Simulation summary

When substitutional C on the Si site with added H near the SiO2/4H-SiC{0001} interface (interface 1 (SiO2 on the silicon face, (0001), of 4H-SiC), 0.8 Å into the 4H-SiC) is calculated with r²SCAN (remark: one site in one model; a metastable level in HSE06; the passivant doesn't stay bonded at the defect; includes a wider rearrangement of the stack; its depth differs with its charge; the same calculation in HSE06 missed its lab check), the transition level above valence band of 4H-SiC (+3/+2) is 0.45 eV.